Simulation summary

Q: What does HSE06 on r2SCAN geometries give for an In atom (neighbours O at 2.08, 2.13, 2.14, 2.41 and 2.58 Å; nearest metal Ga at 3.10 Å; 1.93 Å from the defect) with the most spin in its sphere at an O vacancy holding one H (charge 0; as H on metal; the missing O was bonded to 3 In and 1 Ga; nearest metals In at 1.9 Å, Zn at 2.1 Å, In at 2.3 Å, Ga at 3.0 Å and Ga at 3.5 Å) in low-density a-InGaZnO₄ model with ρ = 5.53 g·cm⁻³ (remark: a learned potential made the glass; this form is never the stable one in HSE06)?
A: The s contribution to the local spin moment in the PAW sphere is 0.147 electrons, the p component of the local spin magnetization in the PAW sphere is 0.064 electrons and the d spin density integrated over the atom's PAW sphere is 0.005 electrons.

Q: What does HSE06 on r2SCAN geometries give for an O atom (neighbours Ga at 1.87 Å (which has 3 O), Zn at 2.01 Å (4 O), Zn at 2.01 Å (4 O), In at 2.14 Å (6 O); 2.82 Å from the defect) at an O vacancy (charge +1; the missing O was bonded to 2 Ga and 1 Zn; nearest metals Ga at 1.5 Å, Ga at 1.8 Å, Zn at 2.0 Å, In at 3.2 Å and Zn at 3.2 Å) in amorphous In-Ga-Zn oxide (In:Ga:Zn = 1:1:2) (remark: a learned potential made the glass; the structure isn't a minimum in HSE06; this form is never the stable one in HSE06)?
A: The s contribution to the local spin moment in the PAW sphere is 0.004 electrons and the p component of the local spin magnetization in the PAW sphere is 0.062 electrons.

Task: estimate the HSE06 on r2SCAN geometries result for an O atom (neighbours Ga at 1.90 Å (which has 4 O), In at 2.04 Å (4 O), In at 2.21 Å (6 O), In at 2.48 Å (6 O); 3.36 Å from the defect) at an O vacancy (charge +1; the missing O was bonded to 3 In and 1 Ga; nearest metals In at 1.9 Å, In at 2.1 Å, Ga at 2.2 Å, In at 2.7 Å and Ga at 3.3 Å) in amorphous In-Ga oxide (In:Ga = 2:1) (remark: a learned potential made the glass; this form is never the stable one in HSE06).
Answer: s contribution to the local spin moment in the PAW sphere 0.005 electrons and p component of the local spin magnetization in the PAW sphere 0.049 electrons

Task: estimate the HSE06 on r2SCAN geometries result for an In atom (neighbours O at 2.08, 2.12, 2.12, 2.18 and 2.26 Å; nearest metal In at 3.17 Å; 6.64 Å from the defect) at an O vacancy holding one H (charge 0; as H on metal; the missing O was bonded to 3 In and 1 Ga; nearest metals In at 1.8 Å, In at 2.4 Å, Ga at 2.5 Å, In at 3.5 Å and In at 3.6 Å) in amorphous indium gallium zinc oxide with an atomic ratio of In:Ga:Zn = 2:1:1 (remark: a learned potential made the glass; this form is never the stable one in HSE06).
Answer: s contribution to the local spin moment in the PAW sphere 0.004 electrons, p component of the local spin magnetization in the PAW sphere 0.002 electrons and d spin density integrated over the atom's PAW sphere 0.001 electrons

Q: What does HSE06 on r2SCAN geometries give for an O atom (neighbours In at 2.14 Å (which has 6 O), In at 2.17 Å (4 O), Zn at 2.20 Å (5 O), In at 2.21 Å (6 O); 3.76 Å from the defect) at an O vacancy holding one H (charge 0; as H on metal; the missing O was bonded to 3 In and 1 Ga; nearest metals In at 2.0 Å, Ga at 2.1 Å, In at 2.2 Å, In at 2.3 Å and Zn at 3.2 Å) in amorphous indium gallium zinc oxide with an atomic ratio of In:Ga:Zn = 3:1:2 (remark: a learned potential made the glass; it may ionize in a larger cell; this form is never the stable one in HSE06)?
A: The s contribution to the local spin moment in the PAW sphere is 0.005 electrons and the p component of the local spin magnetization in the PAW sphere is 0.049 electrons.

Task: estimate the LAK on r2SCAN geometries result for an O atom (neighbours Ga at 1.88 Å (which has 4 O), Ga at 1.90 Å (4 O), Ga at 2.01 Å (4 O); 2.87 Å from the defect) at an O vacancy (charge +1; the missing O was bonded to 3 Ga; nearest metals Ga at 1.7 Å, Ga at 1.9 Å, Ga at 2.2 Å, Ga at 3.4 Å and Ga at 3.5 Å) in amorphous InGaO_x (In/Ga = 1/5) (remark: a learned potential made the glass; this form is never the stable one in HSE06).
Answer: s contribution to the local spin moment in the PAW sphere 0.010 electrons and p component of the local spin magnetization in the PAW sphere 0.076 electrons

Task: estimate the HSE06 on r2SCAN geometries result for an H atom (neighbours Zn at 1.66 Å (which has 3 O), Zn at 1.68 Å (3 O); nearest O at 2.45 and 2.49 Å) at an O vacancy holding one H (charge 0; as H on metal; the missing O was bonded to 1 Ga and 3 Zn; nearest metals Zn at 2.0 Å, Zn at 2.0 Å, Ga at 2.0 Å, Zn at 2.1 Å and Zn at 3.6 Å) in amorphous GaZnO_x (Ga/Zn = 1/1) (remark: a learned potential made the glass; this form is never the stable one in HSE06).
Answer: s contribution to the local spin moment in the PAW sphere 0.001 electrons

Task: estimate the LAK on r2SCAN geometries result for an O atom (neighbours Ga at 1.79 Å (which has 4 O), In at 2.10 Å (5 O), In at 2.10 Å (5 O); 2.12 Å from the defect) at an O vacancy (charge +1; the missing O was bonded to 2 In, 1 Ga and 1 Zn; nearest metals Zn at 1.9 Å, In at 2.2 Å, Ga at 2.4 Å, In at 2.6 Å and Zn at 3.1 Å) in amorphous indium gallium zinc oxide with an atomic ratio of In:Ga:Zn = 2:1:2 (remark: a learned potential made the glass; it may ionize in a larger cell; this form is never the stable one in HSE06).
Answer: s contribution to the local spin moment in the PAW sphere 0.005 electrons and p component of the local spin magnetization in the PAW sphere 0.035 electrons

Task: estimate the HSE06 on r2SCAN geometries result for an O atom (neighbours Zn at 1.96 Å (which has 4 O), In at 2.09 Å (6 O), In at 2.17 Å (3 O), In at 2.55 Å (6 O); 4.23 Å from the defect) at an O vacancy holding one H (charge 0; as H on metal; the missing O was bonded to 2 In, 1 Ga and 1 Zn; nearest metals Ga at 2.0 Å, In at 2.1 Å, In at 2.2 Å, Zn at 2.4 Å and In at 3.4 Å) in amorphous indium gallium zinc oxide with an atomic ratio of In:Ga:Zn = 5:1:3 (remark: a learned potential made the glass; this form is never the stable one in HSE06).
Answer: s contribution to the local spin moment in the PAW sphere 0.004 electrons and p component of the local spin magnetization in the PAW sphere 0.053 electrons

Task: estimate the LAK on r2SCAN geometries result for an In atom (neighbours O at 2.09, 2.13, 2.19, 2.28, 2.36 and 2.38 Å; nearest metal In at 3.10 Å; 4.92 Å from the defect) at an O vacancy (charge +1; the missing O was bonded to 1 In and 2 Ga; nearest metals Ga at 1.7 Å, In at 2.1 Å, Ga at 2.1 Å, Ga at 3.2 Å and In at 3.2 Å) in amorphous InGaO_x (In/Ga = 3/1) (remark: a learned potential made the glass; this form is never the stable one in HSE06).
Answer: s contribution to the local spin moment in the PAW sphere 0.003 electrons, p component of the local spin magnetization in the PAW sphere 0.002 electrons and d spin density integrated over the atom's PAW sphere 0.000 electrons

Q: What does LAK on r2SCAN geometries give for a Ga atom (neighbours O at 1.88, 1.88, 1.96 and 2.34 Å; H at 1.55 Å; nearest metal Ga at 2.99 Å; 1.55 Å from the defect) at an O vacancy holding one H (charge 0; as H on metal; the missing O was bonded to 3 Ga; nearest metals Ga at 1.7 Å, Ga at 1.9 Å, Ga at 2.5 Å, Ga at 3.3 Å and Ga at 3.3 Å) in amorphous Ga2O3 (remark: a learned potential made the glass; this form is never the stable one in HSE06)?
A: The s contribution to the local spin moment in the PAW sphere is 0.017 electrons, the p component of the local spin magnetization in the PAW sphere is 0.017 electrons and the d spin density integrated over the atom's PAW sphere is 0.007 electrons.

Q: What does LAK on r2SCAN geometries give for an O atom (neighbours Ga at 1.82 Å (which has 4 O), Zn at 2.00 Å (5 O), In at 2.19 Å (5 O); 2.64 Å from the defect) at an O vacancy (charge +1; the missing O was bonded to 1 Ga and 2 Zn; nearest metals Zn at 1.7 Å, Ga at 1.7 Å, Zn at 2.3 Å, Zn at 2.6 Å and Ga at 3.3 Å) in amorphous In-Ga-Zn oxide (In:Ga:Zn = 1:3:6) (remark: a learned potential made the glass; this form is never the stable one in HSE06)?
A: The s contribution to the local spin moment in the PAW sphere is 0.004 electrons and the p component of the local spin magnetization in the PAW sphere is 0.051 electrons.

Task: estimate the DFT-r2SCAN result for an O atom (neighbours Ga at 1.87 Å (which has 3 O), Zn at 2.00 Å (4 O), Zn at 2.04 Å (4 O), Zn at 2.36 Å (4 O); 2.7 Å from the defect) at an O vacancy holding one H (charge 0; as H on metal; the missing O was bonded to 1 Ga and 2 Zn; nearest metals Zn at 1.8 Å, Zn at 2.1 Å, Zn at 2.7 Å, Zn at 2.8 Å and Ga at 2.8 Å) in amorphous GaZnO_x (Ga/Zn = 1/5) (remark: a learned potential made the glass; the structure isn't a minimum in HSE06; this form is never the stable one in HSE06).
Answer: s contribution to the local spin moment in the PAW sphere 0.010 electrons and p component of the local spin magnetization in the PAW sphere 0.115 electrons

Q: What does HSE06 on r2SCAN geometries give for a Zn atom (neighbours O at 1.90, 1.95 and 2.03 Å; nearest metal Zn at 2.66 Å; 2.04 Å from the defect) at an O vacancy (charge +1; the missing O was bonded to 1 In and 3 Zn; nearest metals Zn at 2.0 Å, Zn at 2.2 Å, In at 2.4 Å, Zn at 2.8 Å and Zn at 3.4 Å) in amorphous InZnO_x (In/Zn = 1/3) (remark: a learned potential made the glass; it may ionize in a larger cell; this form is never the stable one in HSE06)?
A: The s contribution to the local spin moment in the PAW sphere is 0.027 electrons, the p component of the local spin magnetization in the PAW sphere is 0.024 electrons and the d spin density integrated over the atom's PAW sphere is 0.027 electrons.

Task: estimate the HSE06 on r2SCAN geometries result for an H atom (neighbours Ga at 1.62 Å (which has 3 O), Ga at 1.95 Å (3 O); nearest O at 2.70 and 2.72 Å) at an O vacancy holding one H (charge 0; as H on metal; the missing O was bonded to 3 Ga; nearest metals Ga at 1.7 Å, Ga at 2.2 Å, Ga at 2.3 Å, Zn at 3.2 Å and Ga at 3.5 Å) in amorphous GaZnO_x (Ga/Zn = 5/1) (remark: a learned potential made the glass; this form is never the stable one in HSE06).
Answer: s contribution to the local spin moment in the PAW sphere 0.009 electrons

Task: estimate the LAK on r2SCAN geometries result for an In atom (neighbours O at 2.03, 2.07, 2.11 and 2.17 Å; nearest metal Ga at 3.24 Å; 4.17 Å from the defect) at an O vacancy (charge +1; the missing O was bonded to 1 In, 2 Ga and 1 Zn; nearest metals In at 2.0 Å, Ga at 2.0 Å, Zn at 2.5 Å, Ga at 2.5 Å and Ga at 3.5 Å) in amorphous indium gallium zinc oxide with an atomic ratio of In:Ga:Zn = 3:2:1 (remark: a learned potential made the glass; this form is never the stable one in HSE06).
Answer: s contribution to the local spin moment in the PAW sphere -0.002 electrons, p component of the local spin magnetization in the PAW sphere -0.003 electrons and d spin density integrated over the atom's PAW sphere -0.001 electrons

Task: estimate the HSE06 on r2SCAN geometries result for a Zn atom (neighbours O at 2.00, 2.01, 2.03, 2.31, 2.33 and 2.45 Å; nearest metal Zn at 2.81 Å; 4.63 Å from the defect) at an O vacancy (charge +1; the missing O was bonded to 2 In and 1 Zn; nearest metals Zn at 1.7 Å, In at 1.8 Å, In at 2.3 Å, In at 3.3 Å and Zn at 3.6 Å) in amorphous In-Zn oxide (In:Zn = 1:2) (remark: a learned potential made the glass; this form is never the stable one in HSE06).
Answer: s contribution to the local spin moment in the PAW sphere 0.001 electrons, p component of the local spin magnetization in the PAW sphere 0.001 electrons and d spin density integrated over the atom's PAW sphere 0.001 electrons

Task: estimate the DFT-r2SCAN result for an In atom (neighbours O at 2.05, 2.09, 2.13, 2.18 and 2.20 Å; nearest metal In at 3.35 Å; 4.28 Å from the defect) at an O vacancy (charge +1; the missing O was bonded to 3 Ga; nearest metals Ga at 2.0 Å, Ga at 2.0 Å, Ga at 2.4 Å, In at 3.4 Å and Ga at 3.7 Å) in amorphous In-Ga oxide (In:Ga = 1:1) (remark: a learned potential made the glass; it may ionize in a larger cell; this form is never the stable one in HSE06).
Answer: s contribution to the local spin moment in the PAW sphere 0.002 electrons, p component of the local spin magnetization in the PAW sphere 0.000 electrons and d spin density integrated over the atom's PAW sphere 0.000 electrons

Q: What does DFT-r2SCAN give for an In atom (neighbours O at 1.99, 2.04 and 2.10 Å; nearest metal Ga at 2.82 Å; 2.17 Å from the defect) with the most spin in its sphere at an O vacancy (charge +1; the missing O was bonded to 1 In and 2 Ga; nearest metals Ga at 1.5 Å, Ga at 2.1 Å, In at 2.2 Å, Ga at 3.4 Å and Ga at 3.4 Å) in amorphous InGaO_x (In/Ga = 1/2) (remark: a learned potential made the glass; this form is never the stable one in HSE06)?
A: The s contribution to the local spin moment in the PAW sphere is 0.055 electrons, the p component of the local spin magnetization in the PAW sphere is 0.088 electrons and the d spin density integrated over the atom's PAW sphere is 0.009 electrons.

Q: What does HSE06 on r2SCAN geometries give for an O atom (neighbours Zn at 1.90 Å (which has 3 O), Zn at 1.94 Å (4 O), Zn at 2.00 Å (4 O), In at 2.26 Å (5 O); 2.7 Å from the defect) at an O vacancy holding two H (charge +1; as two H on metals; the missing O was bonded to 4 Zn; nearest metals Zn at 1.8 Å, Zn at 1.9 Å, Zn at 2.3 Å, Zn at 2.4 Å and Zn at 3.1 Å) in amorphous In-Zn oxide (In:Zn = 1:5) (remark: a learned potential made the glass; the structure isn't a minimum in HSE06; this form is never the stable one in HSE06)?
A: The s contribution to the local spin moment in the PAW sphere is 0.002 electrons and the p component of the local spin magnetization in the PAW sphere is 0.071 electrons.

Task: estimate the HSE06 on r2SCAN geometries result for an O atom (neighbours Ga at 1.85 Å (which has 3 O), Ga at 1.91 Å (4 O), Ga at 2.04 Å (5 O); 2.05 Å from the defect) at an O vacancy holding one H (charge 0; as H on metal; the missing O was bonded to 2 Ga and 1 Zn; nearest metals Ga at 1.6 Å, Zn at 2.1 Å, Ga at 2.3 Å, Ga at 3.1 Å and Zn at 3.1 Å) in amorphous In-Ga-Zn oxide (In:Ga:Zn = 1:2:1) (remark: a learned potential made the glass; this form is never the stable one in HSE06).
Answer: s contribution to the local spin moment in the PAW sphere 0.004 electrons and p component of the local spin magnetization in the PAW sphere 0.040 electrons

Q: What does LAK on r2SCAN geometries give for a Zn atom (neighbours O at 1.92, 1.94, 2.03 and 2.40 Å; nearest metal Ga at 2.94 Å; 2.0 Å from the defect) at an O vacancy (charge +1; the missing O was bonded to 1 In, 2 Ga and 1 Zn; nearest metals Ga at 1.7 Å, Zn at 2.0 Å, Ga at 2.3 Å, In at 2.4 Å and Ga at 3.5 Å) in amorphous In-Ga-Zn oxide (In:Ga:Zn = 1:4:1) (remark: a learned potential made the glass; this form is never the stable one in HSE06)?
A: The s contribution to the local spin moment in the PAW sphere is 0.015 electrons, the p component of the local spin magnetization in the PAW sphere is 0.031 electrons and the d spin density integrated over the atom's PAW sphere is 0.017 electrons.

Q: What does LAK on r2SCAN geometries give for an O atom (neighbours Ga at 1.89 Å (which has 5 O), Ga at 1.92 Å (3 O), Zn at 1.96 Å (4 O), Zn at 2.25 Å (5 O); 3.26 Å from the defect) at an O vacancy holding one H (charge 0; as H on metal; the missing O was bonded to 2 Ga and 1 Zn; nearest metals Ga at 1.7 Å, Ga at 1.8 Å, Zn at 2.0 Å, Ga at 3.5 Å and Zn at 3.6 Å) in amorphous In-Ga-Zn oxide (In:Ga:Zn = 1:3:2) (remark: a learned potential made the glass; this form is never the stable one in HSE06)?
A: The s contribution to the local spin moment in the PAW sphere is 0.004 electrons and the p component of the local spin magnetization in the PAW sphere is 0.048 electrons.

Q: What does DFT-r2SCAN give for an O atom (neighbours Zn at 1.94 Å (which has 4 O), In at 2.05 Å (4 O), In at 2.15 Å (6 O), Zn at 2.42 Å (5 O); 2.96 Å from the defect) at an O vacancy (charge +1; the missing O was bonded to 3 In; nearest metals In at 2.2 Å, In at 2.2 Å, In at 2.4 Å, Zn at 3.2 Å and Zn at 3.4 Å) in amorphous In-Zn oxide (In:Zn = 1:1) (remark: a learned potential made the glass; it may ionize in a larger cell; this form is never the stable one in HSE06)?
A: The s contribution to the local spin moment in the PAW sphere is 0.006 electrons and the p component of the local spin magnetization in the PAW sphere is 0.045 electrons.